DFT results

At the r2SCAN level, HgPdLa in P-62m shows a V/N of 23.8 Å3/atom.
According to r2SCAN, ordered Hf0.5Ti2.5Zn2 in P4/mmm has a hyperbolic bandwidth of 0.00 eV and a mean interband ε″ (800–2500 nm) of 37.
At the r2SCAN+SOC level, C17H14N2O2 in P-1 shows a valence-band spin splitting of 0.00 meV, a valence-band spin-splitting strength αv of 0.00 eV Å, a spin splitting of the conduction band of 0.00 meV and a linear spin-splitting coefficient of the conduction band of 0.00 eV Å.
According to r2SCAN+rVV10, Rb2CaYbSb2 in P-4m2 has a shortest Ca–Sb distance of 3.14 angstrom, a shortest Yb–Sb distance of 3.14 angstrom and a shortest Rb–Sb distance of 3.71 angstrom.
At the r2SCAN level, HfPd4Pt4 in I4/mmm shows an unscreened free-carrier plasma energy ħω_p of 5.25 eV, a minimum unscreened plasma energy over polarizations of 4.81 eV, a lowest bulk plasmon energy of 22.15 eV, a plasmonic FOM (−Re ε/Im ε) at 633 nm of 0.27, a solar energy absorption of an opaque layer of 34 % and a luminous transmittance of a 10 nm thick film of 21 %.
At the r2SCAN level, AuRhF6 in R-3 shows a 5d orbital population per Au atom (occupied states) of 8.9, a centroid of the occupied Au 5d PDOS (E_VBM = 0) of -3.30 eV, a 4d orbital population per Rh atom (occupied states) of 6.9, a centroid of the occupied Rh 4d PDOS (E_VBM = 0) of -2.46 eV, a 2p orbital population per F atom (occupied states) of 5.5 and a centroid of the occupied F 2p PDOS (E_VBM = 0) of -4.31 eV.
At the r2SCAN level, GaAu4Hf in Cmmm shows an unscreened free-carrier plasma energy ħω_p of 4.52 eV, a minimum unscreened plasma energy over polarizations of 3.38 eV, a lowest bulk plasmon energy of 11.85 eV, a solar energy absorption of an opaque layer of 44 %, a luminous transmittance of a 10 nm thick film of 20 % and a hyperbolic bandwidth of 0.00 eV.
According to r2SCAN+rVV10 shifted to the HSE06 gap, C3HClS3 in P21/c has a direct absorption onset at α = 1 μm⁻¹ of 3.08 eV, a calculated blueshift of the absorption onset from the bandgap of 0.06 eV, a direct absorption onset at α = 10 μm⁻¹ of 3.20 eV, a linear absorption coefficient (direct transitions, 589 nm) of 0.00 per μm and an ideal solar cell efficiency for a 0.5 μm thick absorber with direct absorption only of 3.7 %.
At the r2SCAN level, PaY3Na3S8 in R-3m shows a magnetic moment per atom of 0.07 μ_B/atom.
According to r2SCAN, FeRh2Pt in I-4m2 has a modulus of the Fe atomic spin moment with SO coupling of 3.38 Bohr magnetons, a modulus of the Rh atomic spin moment with SO coupling of 0.40 Bohr magnetons, a modulus of the Pt atomic spin moment with SO coupling of 0.23 Bohr magnetons and a total spin moment M_spin with spin–orbit coupling (SOC) of 4.24 μB per formula unit.
According to r2SCAN+rVV10, AlCuGeTe4 in I-4 has a mean Bader atomic volume of copper of 17.1 Å^3, a mean Bader atomic volume of aluminum of 8.7 Å^3, a mean Bader atomic volume of germanium of 20.6 Å^3 and a mean Bader atomic volume of tellurium of 39.3 Å^3.
At the r2SCAN level, FePd14Pt in Amm2 shows a formation energy per atom of -0.04 eV/atom.